First-principles data

At the DFT-LDA level, Ge<sub>2</sub>Y<sub>2</sub>Te<sub>5</sub> (#164) ([1-100] axis strained uniaxially by -0.5%) shows a harmonic average of the effective mass of holes over crystal directions of 0.362 m_0, an E<sub>strained</sub> − E<sub>unstrained</sub> of 0.169 meV per atom and a tension-positive uniaxial stress of -0.360 GPa.

At the DFT (PBEsol) level, HfTiSi<sub>2</sub>O<sub>8</sub> (#47) (-1.5% isotropic strain within the (010) plane) shows a harmonic average of the effective mass of holes over crystal directions of 1.999 m_0, an E<sub>strained</sub> − E<sub>unstrained</sub> of 9.658 meV per atom and an average in-plane normal stress (+ tensile, − compressive) of -10.45 GPa.

According to DFT (PBE), Sr2OI2 (Cmmm) (remark: doubtful) has a harmonic average of the effective mass of holes over crystal directions of 0.561 m_0.

According to DFT (PBE), Zn<sub>4</sub>SnGeSi<sub>2</sub>N<sub>8</sub> (#1) has a harmonic average of the effective mass of holes over crystal directions of 0.627 m_0.

At the r2SCAN meta-GGA level, W<sub>2</sub>S<sub>3</sub>Se (#156) shows a harmonic average of the effective mass of holes over crystal directions of 0.708 m_0.

At the DFT (PBE) level, α-quartz SiO<sub>2</sub> (-0.5% isotropic strain within the (0001) plane) (remark: doubtful) shows a harmonic average of the effective mass of holes over crystal directions of 3.443 m_0.

According to DFT (PBEsol), ilmenite-type LiNbO<sub>3</sub> (#148) has a harmonic average of the effective mass of holes over crystal directions of 1.715 m_0.

According to DFT-LDA, K<sub>4</sub>ZnP<sub>2</sub> (#20) (remark: doubtful) has a harmonic average of the effective mass of holes over crystal directions of 1.240 m_0.